Computed values

VNbO4 in I-4m2, +0.5% biaxial strain in the (100) plane by MACE-MPA-0 (machine-learned potential) -> energy difference ΔE with respect to the unstrained lattice 0.394 meV/atom, average of the two in-plane principal stresses (tension taken as positive) 0.993 GPa
Ba3ZrTi2O9 in #99, at p = 15 GPa by DFT-r2SCAN -> a-axis length 3.984 Å, c 11.86 Å, crystal density 6.553 g cm⁻³, mean nearest-neighbour distance 2.121 Å
Ge4S2SeTe in #6, Pm chemical order, 44% hetero-pairs by DFT (LDA) (remark: doubtful: it includes the strain energy of another functional's geometry) -> E_rel (reference: Pm ordering, 22% unlike pairs) -0.551 meV/atom
WMoO4 in P-3m1 by PBE+D3(BJ) -> crystal density 8.285 g cm⁻³, mean nearest-neighbour distance 2.039 Å, a-axis length 2.818 Å, c 20.04 Å, ⟨dNN⟩ (O site, 3-fold coordination) 2.039 Å